First-principles data

Ca4SiGe7 [R3m]; DFT-r2SCAN; density 4.065 g/cm^3; average nearest-neighbour interatomic distance 2.702 Å; a-axis lattice constant 7.912 Å; unit-cell parameter c 15.75 Å; average distance from Si to its 3 nearest neighbors 2.485 Å; average distance from Ge to its 3 nearest neighbors 2.532 Å
CrMo3FeCoB4 [Pm]; DFT-PBE; density 8.243 g/cm^3; average nearest-neighbour interatomic distance 2.080 Å; a-axis lattice constant 5.640 Å; lattice constant b 3.145 Å; unit-cell parameter c 5.654 Å; β (conventional cell) 90.44 °
Ni2Cu2AlIn3 [I4mm]; DFT-PBE; density 8.196 g/cm^3; average nearest-neighbour interatomic distance 2.657 Å; a-axis lattice constant 4.441 Å; unit-cell parameter c 12.65 Å; average distance from Al to its 14 nearest neighbors 2.855 Å; average distance from In to its 14 nearest neighbors 2.927 Å
TiNbC2 [P2/m]; DFT-r2SCAN; density 6.375 g/cm^3; average nearest-neighbour interatomic distance 2.178 Å; a-axis lattice constant 5.398 Å; lattice constant b 3.121 Å; unit-cell parameter c 7.644 Å; β (conventional cell) 90.11 °
monoclinic Al2GaInO6 [Cm, No. 8]; DFT-PBEsol; density 5.166 g/cm^3; average nearest-neighbour interatomic distance 1.861 Å; a-axis lattice constant 12.26 Å; lattice constant b 3.047 Å; unit-cell parameter c 5.910 Å; β (conventional cell) 103.0 °
monoclinic BaPbS2 [P21/c, No. 14]; DFT-r2SCAN; density 5.435 g/cm^3; average nearest-neighbour interatomic distance 2.854 Å; a-axis lattice constant 6.266 Å; lattice constant b 12.64 Å; unit-cell parameter c 6.306 Å; β (conventional cell) 91.26 °
orthorhombic As4Ni8TiZr [Cmmm, No. 65]; DFT-PBEsol; density 8.458 g/cm^3; average nearest-neighbour interatomic distance 2.378 Å; a-axis lattice constant 9.752 Å; lattice constant b 9.848 Å; unit-cell parameter c 3.714 Å; average distance from Zr to its 18 nearest neighbors 2.999 Å
Pd3PtS4 [Fmmm]; DFT-r2SCAN; density 7.095 g/cm^3; average nearest-neighbour interatomic distance 2.324 Å; a-axis lattice constant 6.990 Å; lattice constant b 6.992 Å; unit-cell parameter c 12.31 Å; average distance from Pt to its 4 nearest neighbors 2.320 Å